DFT results

In3As2 in P-3m1, trigonal was studied in DFT (r2SCAN), where its ΔE_f equals -0.08 eV atom⁻¹. Within PET-OMAD-S (machine-learned potential), Cd2Zn2SeS3 in C2, monoclinic is found to have a ΔE_f of -0.70 eV atom⁻¹. In3Ga5P8 in P3m1, trigonal was studied in PET-OMat-S (machine-learned potential), where its ΔE_f equals -0.31 eV atom⁻¹. Within hybrid DFT (HSE06), Ta2WMo2C5 in P3m1, trigonal (remark: doubtful: it includes the strain energy of another functional's geometry) is found to have a ΔE_f of -0.20 eV atom⁻¹. CdZn2S2Te in P3m1, trigonal was studied in DFT-LDA, where its ΔE_f equals -0.62 eV atom⁻¹. TaV3Zn2C2 in P3m1, trigonal was studied in WC (remark: doubtful: it includes the strain energy of another functional's geometry), where its ΔE_f equals -0.41 eV atom⁻¹. InAl4BSb6 in P3m1 was studied in DFT (r2SCAN), where its ΔE_f equals -0.05 eV atom⁻¹. Within PET-OMat-S (machine-learned potential), Sn4CdTe5 in I4/m, tetragonal is found to have a ΔE_f of -0.30 eV atom⁻¹. Within vdW-DF2, Ga3AlP3Sb in Amm2 is found to have a ΔE_f of -0.39 eV atom⁻¹. Within r2SCAN+rVV10, Hf3STe5 in P3m1 is found to have a ΔE_f of -1.11 eV atom⁻¹. Hf4PdZn in Cmmm, orthorhombic was studied in BLYP (remark: doubtful: it includes the strain energy of another functional's geometry), where its ΔE_f equals -0.36 eV atom⁻¹. Within DFT (PBEsol), Cu5In in P-6m2, hexagonal is found to have a ΔE_f of 0.22 eV atom⁻¹.